α-cristobalite SiO2(101) with 4.9 single silanols per nm², reaction O-SiCl3* + N2H4 → O-SiCl2(NHNH2)* + HCl (co-reactant's ligand exchange; following O-H* + SiCl4 → O-SiCl3* + HCl; the grafted Si is bonded to one O of the surface), 1.63 nm² cell by transition-state theory on RPBE//r²SCAN+rVV10 (remark: r2SCAN+rVV10 missed its lab check on barriers; a lower path may exist) -> log10 of the rate constant of crossing the barrier in s⁻¹ (from the adsorbed state, 400 °C) 7.4
bare Ge(100) showing the p(2×2) buckled-dimer structure, reaction AlCl3 → AlCl2* + Cl* (dissociative adsorption), 1.28 nm² supercell by transition-state theory on HSE06-D3(BJ)//r²SCAN+rVV10 (remark: r2SCAN+rVV10 missed its lab check on barriers; the saddle may be that of another motion) -> log10 of the rate constant of crossing the barrier in s⁻¹ (from the adsorbed state, 100 °C) 6.0, log10 of the rate constant of crossing the barrier in s⁻¹ (from the adsorbed state, 200 °C) 7.4, log10 of the rate constant of crossing the barrier in s⁻¹ (from the adsorbed state, 300 °C) 8.4, log10 of the rate constant of crossing the barrier in s⁻¹ (from the adsorbed state, 400 °C) 9.0
4H-polytype SiC, (000-1) surface with bilayer steps, remaining dangling bonds terminated by H, reaction BH2* → BH* + H* (decomposition of an adsorbed fragment; the group's H moves to a surface Si atom that is two bonds from its site) at two neighbouring atoms of a step's edge (Si-BH2 and bare Si), 2.62 nm² supercell by transition-state theory on RPBE//r²SCAN+rVV10 (remark: r2SCAN+rVV10 missed its lab check on barriers; a higher saddle may lie on the way) -> log10 of the rate constant of crossing the barrier in s⁻¹ (1100 °C) 9.9, log10 of the rate constant of crossing the barrier in s⁻¹ (1350 °C) 10.3, log10 of the rate constant of crossing the barrier in s⁻¹ (1600 °C) 10.6
bare InP(110), reaction Bi (adatom) + P (top layer) → Bi (top layer) + P (adatom) (an adatom's exchange into the top layer), 1.47 nm² supercell by transition-state theory on r²SCAN+rVV10 (remark: not checked against measurements) -> log10 of the rate constant of crossing the barrier in s⁻¹ (400 °C) 4.1, log10 of the rate constant of crossing the barrier in s⁻¹ (550 °C) 5.7, log10 of the rate constant of crossing the barrier in s⁻¹ (700 °C) 6.8
β-Si3N4(0001) terminated with 6.0 NH2 and 6.0 NH groups per nm², reaction N-SiH2(NEt2)* + NH2 → N-SiH(NH2)(NEt2)* + H (ligand's substitution by a radical; following N-H* + SiH2(NEt2)2 → N-SiH2(NEt2)* + HNEt2; the grafted Si is bonded to one NH of the surface), 1.50 nm² supercell by transition-state theory on rev-vdW-DF2//r²SCAN+rVV10 (remark: not checked against measurements; a barrierless path may exist; a higher saddle may lie on the way; a lower path may exist; an electron probably moves on adsorption; the surface has already gained unpaired spins) -> log10 of the rate constant of crossing the barrier in s⁻¹ (from the adsorbed state, 100 °C) 6.9, log10 of the rate constant of crossing the barrier in s⁻¹ (from the adsorbed state, 200 °C) 8.2, log10 of the rate constant of crossing the barrier in s⁻¹ (from the adsorbed state, 300 °C) 9.1, log10 of the rate constant of crossing the barrier in s⁻¹ (from the adsorbed state, 400 °C) 9.7
Si0.5Ge0.5(100)-(2×1) with one H per dimer atom, etch step (*Ge)SiF3 + HF(g) + H2O(g) → *GeH + H2O(g) + SiF4(g) (HF breaking the last Si-Ge back bond, with H2O as the proton's relay; once the site has reacted with 2 HF), four-coordinate silicon site, initial bond distances 1.58, 1.59 and 1.59 Å to fluorine and 2.37 Å to germanium, 1.22 nm² cell by transition-state theory on r²SCAN+rVV10 (remark: this method missed its lab check on barriers; a lower path may exist; one random arrangement of the alloy) -> log10 of the rate constant of crossing the barrier in s⁻¹ (from the adsorbed state, 25 °C) -6.5, log10 of the rate constant of crossing the barrier in s⁻¹ (from the adsorbed state, 250 °C) 0.8, log10 of the rate constant of crossing the barrier in s⁻¹ (from the adsorbed state, 600 °C) 4.7
otherwise clean Ge(001)-(2×1) surface, reaction H* + H* → H2(g) (recombinative desorption) at facing atoms of two dimer rows (Ge-H and Sn-H), 2.56 nm² supercell by transition-state theory on HSE06-D3(BJ)//r²SCAN+rVV10 (remark: r2SCAN+rVV10 missed its lab check on barriers) -> log10 of the rate constant of crossing the barrier in s⁻¹ (300 °C) 0.2, log10 of the rate constant of crossing the barrier in s⁻¹ (400 °C) 2.2, log10 of the rate constant of crossing the barrier in s⁻¹ (500 °C) 3.6
3/4-ML Cl-covered GaN(0001) (ML = one Cl per top Ga), ligand transfer Cl* + Hacac → acac* + HCl, which hands acac to a top Ga atom (originally bonded to 3 N and 2 Cl), 1.05 nm² supercell by transition-state theory on r²SCAN+rVV10 (remark: this method missed its lab check on barriers; a higher saddle may lie on the way; other bonds change too; the polar slab has an unscreened field) -> log10 of the rate constant of crossing the barrier in s⁻¹ (from the adsorbed state, 150 °C) 2.9, log10 of the rate constant of crossing the barrier in s⁻¹ (from the adsorbed state, 250 °C) 4.7, log10 of the rate constant of crossing the barrier in s⁻¹ (from the adsorbed state, 350 °C) 5.9
a-Ta2O5 slab with a surface OH concentration of 4.7 per nm², reaction O-TaCl4* + H2O → O-TaCl3(OH)* + HCl (co-reactant's ligand exchange; following O-H* + TaCl5 → O-TaCl4* + HCl; the grafted Ta is bonded to one O of the surface; one surface proton has also moved), cell area 1.27 nm² by transition-state theory on r²SCAN+rVV10 (remark: this method missed its lab check on barriers; one patch of a glass that a learned potential made; the barrier may be largely the molecule's release from another site; the products lie above the transition state; the reference surface relaxed to a lower form) -> log10 of the rate constant of crossing the barrier in s⁻¹ (from the adsorbed state, 400 °C) 5.3
α-phase Al2O3(0001) surface after hydroxylation, with an areal density of bridging OH of 15.3 nm⁻², reaction O-H* + Mn(EtCp)2 → O-Mn(EtCp)* + EtCpH (first ligand exchange), 1.37 nm² supercell by transition-state theory on HSE06-D3(BJ)//r²SCAN+rVV10 (remark: r2SCAN+rVV10 missed its lab check on barriers; crowded by its periodic images) -> log10 of the rate constant of crossing the barrier in s⁻¹ (from the adsorbed state, 100 °C) 0.4, log10 of the rate constant of crossing the barrier in s⁻¹ (from the adsorbed state, 200 °C) 3.1, log10 of the rate constant of crossing the barrier in s⁻¹ (from the adsorbed state, 300 °C) 4.9, log10 of the rate constant of crossing the barrier in s⁻¹ (from the adsorbed state, 400 °C) 6.1
hydroxylated monoclinic HfO2(-111), with 2.3 terminal OH and 2.3 bridging OH per nm², reaction O-H* + O-AlMe(OiPr)* → (O)2Al(OiPr)* + CH4 (later ligand exchange; following O-H* + AlMe2(OiPr) → O-AlMe(OiPr)* + CH4; the grafted Al is bonded to one O and one OH of the surface), 1.31 nm² cell by transition-state theory on rev-vdW-DF2//r²SCAN+rVV10 (remark: r2SCAN+rVV10 missed its lab check on barriers) -> log10 of the rate constant of crossing the barrier in s⁻¹ (100 °C) -8.0, log10 of the rate constant of crossing the barrier in s⁻¹ (200 °C) -3.5, log10 of the rate constant of crossing the barrier in s⁻¹ (300 °C) -0.6, log10 of the rate constant of crossing the barrier in s⁻¹ (400 °C) 1.4
a-InGaZnO4 slab with a surface OH concentration of 6.9 per nm², reaction O-H* + AlMe2(OiPr) → O-AlMe(OiPr)* + CH4 (first ligand exchange), cell area 1.16 nm² by transition-state theory on rev-vdW-DF2//r²SCAN+rVV10 (remark: r2SCAN+rVV10 missed its lab check on barriers; one patch of a glass that a learned potential made) -> log10 of the rate constant of crossing the barrier in s⁻¹ (from the adsorbed state, 100 °C) 4.2, log10 of the rate constant of crossing the barrier in s⁻¹ (from the adsorbed state, 200 °C) 6.1, log10 of the rate constant of crossing the barrier in s⁻¹ (from the adsorbed state, 300 °C) 7.4, log10 of the rate constant of crossing the barrier in s⁻¹ (from the adsorbed state, 400 °C) 8.2